{"compound": "AgCuSe", "space_group": "Cmcm", "method": "HSE", "remark": "without LO-TO splitting", "highest zone-center phonon frequency [cm⁻¹]": 220}